Calculated properties

At the rev-vdW-DF2 level, an ordered monolayer of the carboxylic acid C7HF5O2 (R-COOH → RCOO* + ½ H2, R = pentafluorophenyl) on bare Cu(111) (2.6 molecules per nm², 1 per cell) (remark: this kind of calculation missed its lab check) shows a monolayer thickness (top atom of the uncoated surface to top atom of the molecules, excluding H) of 6.8 Å. At the rev-vdW-DF2 level, an ordered monolayer of the carboxylic acid C12H24O3 (R-COOH → RCOO* + ½ H2, R = 11-hydroxyundecyl) on unmodified molybdenum (110) (4.77 molecules/nm², 1 per cell) (remark: this kind of calculation missed its lab check; a carboxylate has bent over, and binds through its carbon too) shows a monolayer thickness (top atom of the uncoated surface to top atom of the molecules, excluding H) of 14.4 Å. At the rev-vdW-DF2 level, an ordered monolayer of the thiol C18H38S (R-SH → RS* + H*, R = octadecyl, H* on a surface anion) on bare m-HfO2(001) surface (3.79 molecules/nm², 1 per cell) (remark: this kind of calculation missed its lab check) shows a monolayer thickness (top atom of the uncoated surface to top atom of the molecules, excluding H) of 16.3 Å.